the gas-phase reaction ZrCl3(NEt2) → ZrCl2(NEt2) + Cl by a collision-limit estimate on ωB97M-V//PBE0-D3(BJ) (remark: not checked against measurements) → log10(k∞,max/s⁻¹) at 200 °C -36.7, log10(k∞,max/s⁻¹) at 300 °C -27.3, log10(k∞,max/s⁻¹) at 400 °C -20.7
gas-phase reaction WCl4(NMe2)2 → WCl3(NMe2)2 + Cl by a collision-limit estimate on PBE0-D3(BJ) (remark: not checked against measurements) → log10(k∞,max/s⁻¹) at 200 °C -10.1, log10(k∞,max/s⁻¹) at 300 °C -5.4, log10(k∞,max/s⁻¹) at 400 °C -2.0
the gas-phase reaction IrCp(CO)(NMe3) → IrCp(NMe3) + CO by a collision-limit estimate on CCSD(T)//PBE0-D3(BJ) (remark: not checked against measurements; a species has a lower, rearranged form) → log10(k∞,max/s⁻¹) at 200 °C -11.5, log10(k∞,max/s⁻¹) at 300 °C -6.2, log10(k∞,max/s⁻¹) at 400 °C -2.5
gas-phase reaction ZnHEt → ZnEt + H by a collision-limit estimate on PBE0-D3(BJ) (remark: not checked against measurements) → log10(k∞,max/s⁻¹) at 200 °C -17.5, log10(k∞,max/s⁻¹) at 300 °C -11.5, log10(k∞,max/s⁻¹) at 400 °C -7.3
the gas-phase reaction TaCl4I → TaCl4 + I by a collision-limit estimate on ωB97M-V//PBE0-D3(BJ) (remark: not checked against measurements; unsure, as CCSD(T) disagrees) → log10(k∞,max/s⁻¹) at 200 °C -3.0, log10(k∞,max/s⁻¹) at 300 °C 0.4, log10(k∞,max/s⁻¹) at 400 °C 2.8
gas-phase reaction Sc(dmae)3 → Sc(dmae)2 + dmae, dmae: 2-dimethylaminoethoxo by a collision-limit estimate on ωB97M-V//PBE0-D3(BJ) (remark: not checked against measurements; the functionals disagree widely) → log10(k∞,max/s⁻¹) at 200 °C -37.6, log10(k∞,max/s⁻¹) at 300 °C -27.2, log10(k∞,max/s⁻¹) at 400 °C -20.0
the gas-phase reaction BEtCl2 → BCl2 + Et by a collision-limit estimate on ωB97M-V//PBE0-D3(BJ) (remark: not checked against measurements) → log10(k∞,max/s⁻¹) at 200 °C -28.6, log10(k∞,max/s⁻¹) at 300 °C -20.1, log10(k∞,max/s⁻¹) at 400 °C -14.2
gas-phase reaction SnH3Et → SnH3 + Et by a collision-limit estimate on PBE0-D3(BJ) (remark: not checked against measurements) → log10(k∞,max/s⁻¹) at 200 °C -9.7, log10(k∞,max/s⁻¹) at 300 °C -4.8, log10(k∞,max/s⁻¹) at 400 °C -1.3
gas-phase reaction TiF(OMe)3 → Ti(OMe)3 + F by a collision-limit estimate on CCSD(T)//PBE0-D3(BJ) (remark: not checked against measurements) → log10(k∞,max/s⁻¹) at 200 °C -43.1, log10(k∞,max/s⁻¹) at 300 °C -32.2, log10(k∞,max/s⁻¹) at 400 °C -24.6
gas-phase reaction Mo(NtBu)2(NMe2)2 → Mo(NtBu)2(NMe2) + NMe2 by a collision-limit estimate on ωB97M-V//PBE0-D3(BJ) (remark: not checked against measurements) → log10(k∞,max/s⁻¹) at 200 °C -12.8, log10(k∞,max/s⁻¹) at 300 °C -7.0, log10(k∞,max/s⁻¹) at 400 °C -3.0
the gas-phase reaction [CdH2]2 → 2 CdH2 by a collision-limit estimate on ωB97M(2)//PBE0-D3(BJ) (remark: not checked against measurements; the dimer is a loose pair) → log10(k∞,max/s⁻¹) at 200 °C 11.7, log10(k∞,max/s⁻¹) at 300 °C 12.2, log10(k∞,max/s⁻¹) at 400 °C 12.5
gas-phase reaction PdBr2 → PdBr + Br by a collision-limit estimate on PBE0-D3(BJ) (remark: not checked against measurements; a ground state's spin is unsure) → log10(k∞,max/s⁻¹) at 200 °C -4.3, log10(k∞,max/s⁻¹) at 300 °C -0.8, log10(k∞,max/s⁻¹) at 400 °C 1.7
the gas-phase reaction Ti(CH2SiMe3)(NMe2)3 → Ti(NMe2)3 + CH2SiMe3 by a collision-limit estimate on ωB97M(2)//PBE0-D3(BJ) (remark: not checked against measurements) → log10(k∞,max/s⁻¹) at 200 °C -11.6, log10(k∞,max/s⁻¹) at 300 °C -5.9, log10(k∞,max/s⁻¹) at 400 °C -2.0
gas-phase reaction GeF2Cl2 → GeFCl2 + F by a collision-limit estimate on ωB97M(2)//PBE0-D3(BJ) (remark: not checked against measurements) → log10(k∞,max/s⁻¹) at 200 °C -38.4, log10(k∞,max/s⁻¹) at 300 °C -28.6, log10(k∞,max/s⁻¹) at 400 °C -21.7
the gas-phase reaction BMe3(PMe3) → BMe3 + PMe3 by a collision-limit estimate on ωB97M-V//PBE0-D3(BJ) (remark: not checked against measurements; at the collision or kT/h limit) → log10(k∞,max/s⁻¹) at 300 °C 13.1, log10(k∞,max/s⁻¹) at 400 °C 13.1
gas-phase reaction VO(NEtMe)3 → VO(NEtMe)2 + NEtMe by a collision-limit estimate on ωB97M-V//PBE0-D3(BJ) (remark: not checked against measurements; unsure, as CCSD(T) disagrees) → log10(k∞,max/s⁻¹) at 200 °C -7.9, log10(k∞,max/s⁻¹) at 300 °C -2.8, log10(k∞,max/s⁻¹) at 400 °C 0.8
gas-phase reaction SeH(NH2) → SeH + NH2 by a collision-limit estimate on PBE0-D3(BJ) (remark: not checked against measurements) → log10(k∞,max/s⁻¹) at 200 °C -8.5, log10(k∞,max/s⁻¹) at 300 °C -4.0, log10(k∞,max/s⁻¹) at 400 °C -0.8
the gas-phase reaction InMe2(OSiH3) → InMe2 + OSiH3 by a collision-limit estimate on ωB97M-V//PBE0-D3(BJ) (remark: not checked against measurements) → log10(k∞,max/s⁻¹) at 200 °C -27.9, log10(k∞,max/s⁻¹) at 300 °C -19.8, log10(k∞,max/s⁻¹) at 400 °C -14.1
gas-phase reaction [GaH2(NEtMe)]2 → 2 GaH2(NEtMe) by a collision-limit estimate on r²SCAN-D4//PBE0-D3(BJ) (remark: not checked against measurements) → log10(k∞,max/s⁻¹) at 200 °C 0.2, log10(k∞,max/s⁻¹) at 300 °C 3.8, log10(k∞,max/s⁻¹) at 400 °C 6.3
gas-phase reaction La(NiPr2)3 → La(NiPr2)2 + NiPr2 by a collision-limit estimate on r²SCAN-D4//PBE0-D3(BJ) (remark: not checked against measurements) → log10(k∞,max/s⁻¹) at 200 °C -15.9, log10(k∞,max/s⁻¹) at 300 °C -9.5, log10(k∞,max/s⁻¹) at 400 °C -5.0
gas-phase reaction TiCl3(OEt) → TiCl2(OEt) + Cl by a collision-limit estimate on ωB97M-V//PBE0-D3(BJ) (remark: not checked against measurements) → log10(k∞,max/s⁻¹) at 200 °C -23.5, log10(k∞,max/s⁻¹) at 300 °C -16.4, log10(k∞,max/s⁻¹) at 400 °C -11.4
gas-phase reaction BH3(AsH3) → BH3 + AsH3 by a collision-limit estimate on ωB97M(2)//PBE0-D3(BJ) (remark: not checked against measurements) → log10(k∞,max/s⁻¹) at 200 °C 10.0, log10(k∞,max/s⁻¹) at 300 °C 11.2, log10(k∞,max/s⁻¹) at 400 °C 12.0
gas-phase reaction InMe2(NHtBu) → InMe2 + NHtBu by a collision-limit estimate on r²SCAN-D4//PBE0-D3(BJ) (remark: not checked against measurements) → log10(k∞,max/s⁻¹) at 200 °C -9.8, log10(k∞,max/s⁻¹) at 300 °C -4.6, log10(k∞,max/s⁻¹) at 400 °C -0.9
gas-phase reaction InMe2(NEtMe) → InMe2 + NEtMe by a collision-limit estimate on CCSD(T)//PBE0-D3(BJ) (remark: not checked against measurements) → log10(k∞,max/s⁻¹) at 200 °C -10.2, log10(k∞,max/s⁻¹) at 300 °C -5.0, log10(k∞,max/s⁻¹) at 400 °C -1.3
gas-phase reaction [Mg(OtBu)2]2 → 2 Mg(OtBu)2 by a collision-limit estimate on ωB97M-V//PBE0-D3(BJ) (remark: not checked against measurements) → log10(k∞,max/s⁻¹) at 200 °C -13.3, log10(k∞,max/s⁻¹) at 300 °C -7.5, log10(k∞,max/s⁻¹) at 400 °C -3.4
gas-phase reaction Sb(NCO)3 → Sb(NCO)2 + NCO by a collision-limit estimate on ωB97M(2)//PBE0-D3(BJ) (remark: not checked against measurements) → log10(k∞,max/s⁻¹) at 200 °C -19.0, log10(k∞,max/s⁻¹) at 300 °C -12.5, log10(k∞,max/s⁻¹) at 400 °C -7.9
gas-phase reaction SeMe(NHMe) → SeMe + NHMe by a collision-limit estimate on ωB97M-V//PBE0-D3(BJ) (remark: not checked against measurements) → log10(k∞,max/s⁻¹) at 200 °C -5.4, log10(k∞,max/s⁻¹) at 300 °C -1.3, log10(k∞,max/s⁻¹) at 400 °C 1.6
gas-phase reaction [CuI]2 → 2 CuI by a collision-limit estimate on ωB97M(2)//PBE0-D3(BJ) (remark: not checked against measurements) → log10(k∞,max/s⁻¹) at 200 °C -10.4, log10(k∞,max/s⁻¹) at 300 °C -5.6, log10(k∞,max/s⁻¹) at 400 °C -2.3
the gas-phase reaction Rh(acac)(cod) → Rh(cod) + acac, acac: acetylacetonato, cod: 1,5-cyclooctadiene by a collision-limit estimate on ωB97M-V//PBE0-D3(BJ) (remark: not checked against measurements) → log10(k∞,max/s⁻¹) at 200 °C -24.4, log10(k∞,max/s⁻¹) at 300 °C -16.3, log10(k∞,max/s⁻¹) at 400 °C -10.6
the gas-phase reaction Li(nacnac) → Li + nacnac, nacnac: N,N'-dimethyl-2,4-pentanediiminato by a collision-limit estimate on CCSD(T)//PBE0-D3(BJ) (remark: not checked against measurements) → log10(k∞,max/s⁻¹) at 200 °C -25.7, log10(k∞,max/s⁻¹) at 300 °C -18.1, log10(k∞,max/s⁻¹) at 400 °C -12.8
gas-phase reaction GaF(OH)2 → GaF(OH) + OH by a collision-limit estimate on PBE0-D3(BJ) (remark: not checked against measurements) → log10(k∞,max/s⁻¹) at 200 °C -26.2, log10(k∞,max/s⁻¹) at 300 °C -18.5, log10(k∞,max/s⁻¹) at 400 °C -13.0
gas-phase reaction COF2 → CF2 + O by a collision-limit estimate on PBE0-D3(BJ) (remark: not checked against measurements) → log10(k∞,max/s⁻¹) at 200 °C -56.7, log10(k∞,max/s⁻¹) at 300 °C -43.7, log10(k∞,max/s⁻¹) at 400 °C -34.6